Within transition-state theory on rev-vdW-DF2//r2SCAN+rVV10, the reaction Ru(tmm)(CO)3 → Ru(tmm)(CO)2* + CO* (Ru(tmm)(CO)3 = tricarbonyl(trimethylenemethane)ruthenium) at a full inhibitor layer of butanethiol (bound by BuSH → C4H9S* + H*; 5.1 per nm²) on bare C54-TiSi2(001) (1.57 nm² cell, gas at 10 Pa) (remark: not checked against measurements; a surface atom is drawn up, over an unknown barrier; from a constrained structure, not a true saddle; other bonds change too; the slab has a lower form; with estimated vibrations) is found to have a decadic logarithm of the rate coefficient in s⁻¹ for reaction out of the adsorbed state at 250 °C of -26.3. Within PBE0-D3(BJ)//ωB97X-D3(BJ), the gas-phase dissociative ionization e⁻ + InMe(NEt2) → In(NEt2)⁺ + CH3 + 2 e⁻ (remark: not checked against measurements) is found to have a reaction threshold energy from thermochemistry at 0 K of 7.39 eV. Within transition-state theory on optB88-vdW//r2SCAN+rVV10, the reaction Si-H* + HfCpCl3 → Si-Cl* + HfH(C5H5)Cl2 (HfCpCl3 = trichloro(cyclopentadienyl)hafnium) on Si(100)-(2×1):H with one H per dimer atom (10 Pa gas pressure, 1.18 nm² cell) (remark: r2SCAN+rVV10 missed its lab check on sticking probabilities) is found to have a k_B T² d ln k/dT for the reaction from the adsorbed state at 250 °C of 1.15 eV, a decadic logarithm of the rate coefficient in s⁻¹ for reaction out of the adsorbed state at 250 °C of 0.8, a base-10 logarithm of the reverse rate coefficient in s⁻¹ at 250 °C of 9.8 and a log10 of the reaction probability per surface collision at 250 °C of -11.7. electron-impact dissociative attachment of SrCl2 gas forming SrCl and Cl⁻ was studied in PBE0-D3(BJ)//ωB97X-D3(BJ) (remark: not checked against measurements), where its reaction threshold energy from thermochemistry at 0 K equals 1.26 eV. Within r2SCAN ΔSCF on r2SCAN+rVV10 geometries, an N atom (bonded to 2 C and Si) of intact adsorbed SiH3(NiPr2) on Ru(0001) slab with an ordered (2×2) overlayer of O adatoms in threefold hcp positions (¼ monolayer) (θ = 0.99 nm⁻²) (remark: its lab check passed, but had no case like this; at best metastable, as a reacted form is lower; the hole is probably overscreened in this small cell) is found to have an E_B(N 1s) (E_F = 0, calibrated to one experimental line) of 398.01 eV. wurtzite AlN, 180° DW, (10-10) wall plane, V_N at the wall (inversion boundary IDB* with zigzag structure, defect with q = +1, periodic wall area 185 Å² per defect) was studied in HSE06 on r2SCAN+rVV10 geometries (remark: not checked against measurements; uncorrected for its images' field, which can attract the wall), where its E_bind (defect–wall, positive when attractive) equals 0.215 eV and its abs(E_domain 1 − E_domain 2) of the defect equals 0.000 eV. The etch step (*O)SiF3 + HCl(g) → *OH + SiClF3(g) (HCl breaking the last Si-O back bond; once the site has reacted with 2 HF) on OH-terminated a-SiO2, 4.1 OH/nm² (Si site with initial d(Si–F) = 1.56, 1.57, 1.57 Å and d(Si–O) = 1.60 Å, 1.45 nm² supercell) was studied in transition-state theory on ωB97M-V//r2SCAN+rVV10 (remark: r2SCAN+rVV10 missed its lab check on barriers; one patch of a glass that a learned potential made; one site of one small amorphous model; the surface is metastable, as it has a lower form), where its log10(rate/s⁻¹) per free site, from the gas at 1 Torr and 25 °C equals -16.5, its log10(rate/s⁻¹) per free site, from the gas at 1 Torr and 250 °C equals -8.6, its log10(rate/s⁻¹) per free site, from the gas at 1 Torr and 600 °C equals -4.3, its log10 of the unimolecular rate constant in s⁻¹ at 25 °C, adsorbed state to transition state equals -12.4, its log10 of the unimolecular rate constant in s⁻¹ at 250 °C, adsorbed state to transition state equals -2.1 and its log10 of the unimolecular rate constant in s⁻¹ at 600 °C, adsorbed state to transition state equals 3.3. Within transition-state theory on RPBE//r2SCAN+rVV10, the reaction BH3(g) → BH2* + H* (dissociative adsorption; BH2 goes to the Sb atom and H to the Si atom) at the two atoms of one dimer (bare Si and bare Sb) on clean Si(001)-2x1 (slab model with a 2.36 nm² lateral cell) (remark: r2SCAN+rVV10 missed its lab check on barriers; a higher saddle may lie on the way; the adsorbed state is at another site) is found to have a log10 of the rate coefficient in s⁻¹ for crossing the barrier out of the adsorbed state at 400 °C of 3.1, a log10 of the rate coefficient in s⁻¹ for crossing the barrier out of the adsorbed state at 600 °C of 5.5, a log10 of the rate coefficient in s⁻¹ for crossing the barrier out of the adsorbed state at 800 °C of 7.1 and a log10 of the rate coefficient in s⁻¹ for crossing the barrier out of the adsorbed state at 1000 °C of 8.1.